Calculated properties

product-side complex on the gas-phase ligand-exchange pathway from PtF6 + AlCl3 to PtClF5 + AlCl2F, triplet | ωB97X-D3(BJ) | distance between the Al and F atoms that become bonded in the reaction 1.64 angstrom | aluminum-fluorine bond order from Mayer analysis for the bond that the reaction forms 1.18
WBr5/SiCl4/H2 thermal ALD of WSi2 (dosed in that order) on Si-terminated t-WSi2(112) (t = tetragonal), doses: 10 Pa for 2 s then 100 Pa for 10 s then 100 Pa for 10 s, with 5 s purges | a mean-field microkinetic model on r2SCAN+rVV10//rev-vdW-DF2 (worse than guessing on published processes) (remark: this model missed its lab check; growth from the precursor alone may be false; some by-products' volatility is assumed; saturation is unsure, as dense layers rebuild the surface; etching; that may be false, as this functional puts deposition too far uphill) | net number of Si atoms deposited per unit area per cycle at 300 °C -0.69 atoms/nm² | net number of W atoms deposited per unit area per cycle at 300 °C -0.34 atoms/nm² | net number of Si atoms deposited per unit area per cycle at 400 °C -1.6 atoms/nm² | net number of W atoms deposited per unit area per cycle at 400 °C -0.82 atoms/nm²
hexagonal gallium nitride, Cr_{i} defect | r2SCAN with HSE06 band edges (remark: a lower state may be missing; an unsure finite-size correction) | zero-phonon transition energy for hole capture by the q = +2 defect 1.63 eV | reorganization energy for hole capture by the q = +2 defect 0.69 eV | ⟨ħω⟩ (h⁺ capture, initial q = +2) 67 meV | lower bound on the electron–phonon coupling strength (Huang–Rhys S) for hole capture at defect charge +2 10.3 | classical activation energy for non-radiative capture of a hole by the defect with charge +2 0.32 eV | PL FWHM (300 K, hole capture, initial charge +2) 0.55 eV
CO2 adsorbed on Rh(111) precovered with 11.9 F per nm², 1.01 nm² cell | RPBE//rev-vdW-DF2 (remark: the same calculation in rev-vdW-DF2 missed its lab check on clean surfaces) | E_ads (negative if bound) 0.37 eV
monoclinic As2Se3 in P21/c, interstitial Na | DD-RSH-CAM (remark: this charge state isn't settled) | nearest-neighbour Na–As distance, charge state -1 2.76 angstrom
a-SiO2 with OH:Si = 1:6 (Si36O75H6 cell), reaction Si-OH + NH3 → Si-NH2 + H2O of one molecule with one Si-OH bond, at one 1.61 Å bond picked as typical, with the attacked Si bonded to 4 O, and the leaving O to 1 H and 1 Si at an angle of 125° to the bond | PBE0-D3(BJ) on r2SCAN+rVV10 geometries (remark: the same calculation in r2SCAN+rVV10 missed its lab check on reaction energies; the glass is a bond-switching model) | reaction energy ΔE (from the isolated molecule and bare glass, byproduct released as gas, negative if favorable) 0.44 eV
amorphous InGaZnO_x (In/Ga/Zn molar ratio 5/1/6), In atom (bonded to 5 O; 3.85 Å from the defect) at interstitial H (charge -1; as a hydroxyl; nearest metals Zn at 2.1 Å, In at 2.4 Å, Zn at 2.5 Å, Zn at 2.6 Å and Zn at 2.9 Å) | r2SCAN (remark: not checked against measurements; a learned potential made the glass; the structure isn't a minimum in HSE06; it may ionize in a larger cell; metals trap two of the electrons, and in HSE06 such forms are almost never as stable as charge +1; includes a lasting rearrangement of the glass; without the cell's charged background, about 0.2 eV higher per unit of positive charge; with the core hole its sign may differ) | initial-state indium 1s core-electron binding energy minus its mean value in the film without defects 0.06 eV | initial-state indium 1s core-electron binding energy minus that of the same atom without the defect 0.22 eV
cleavage of the GeClBr2–Br bond in gas-phase GeClBr3 | PBE0-D3(BJ)//ωB97X-D3(BJ) (remark: not checked against measurements) | dissociation energy at 0 K 3.06 eV